- Si2As2O (Cmc21): HSE06+BSE median energy of the optical transitions 4.524 eV
- ZrTiSi₂O₈ (I4̄m2): r²SCAN median energy of the optical transitions 8.023 eV
- Sn₄Ge₄SeSTe₆ (Pm): r²SCAN median energy of the optical transitions 1.584 eV
- IrP2 (P21/c): GGA-PBEsol median energy of the optical transitions 4.164 eV
- Mg₂NF (Fd3̄m): r²SCAN median energy of the optical transitions 8.541 eV
- Cd₄S₃Se (Cm): TM median energy of the optical transitions 5.349 eV
- Be4Si4SbNAs6 (P1): r²SCAN median energy of the optical transitions 4.605 eV, energy of mixing from Be2Si2NAs3 and Be2Si2SbAs3 in the C2 structure 74.44 meV/atom
- NaSbS2 (C2/m): HSE06+BSE median energy of the optical transitions 3.581 eV
- InAl4Sb5 (Imm2): GW (G₀W₀@r2SCAN) median energy of the optical transitions 4.165 eV
- K3AgH4 (Imm2): r²SCAN median energy of the optical transitions 5.324 eV
- monoclinic Ba₂BiSbO₆: r²SCAN median energy of the optical transitions 7.596 eV, energy of mixing from BaBiO3 and BaSbO3 in the P-1 structure -141.3 meV/atom
- TlIn₂WO₃F₃ (R3): GGA-PBEsol median energy of the optical transitions 4.740 eV, hole mass (harmonic mean over directions) 1.111 m_e
- alpha-PbO2-type germanium oxide: DD-r2SCANH median energy of the optical transitions 13.79 eV
- Hf₂TiS₃Se₃ (R3): rev-vdW-DF2 median energy of the optical transitions 1.876 eV
- Sc₂TaNbO₈ (P2): mBJ median energy of the optical transitions 8.163 eV
- indium tantalate (InTaO₄) (C2/m): HSE median energy of the optical transitions 9.689 eV